First-principles data

Crystal & Symmetry & Case & Functional & Remark & Result \\
\hline
(0001) lonsdaleite-type Sn surface & - & 11.6 Å slab, dangling bonds saturated with H & DFT-PBE & doubtful & density of states within about 0.2 eV of the Fermi level 0.028 states/eV per atom \\
(112̄0) trigonal Si₂CGe surface & P3m1 & 5.1 Å thick film & DFT-PBEsol & - & surface energy 0.72 J/m² \\